First-principles data

With AM05, we obtain for tetragonal Pd4Al [I4/m] a D(E) averaged from about 0.2 eV below to about 0.2 eV above EF of 0.606 states/eV per atom. With r2SCAN, we obtain for SrZnSn2 [Cmcm] (on the lattice of SrAuSn2) a D(E) averaged from about 0.2 eV below to about 0.2 eV above EF of 0.299 states/eV per atom.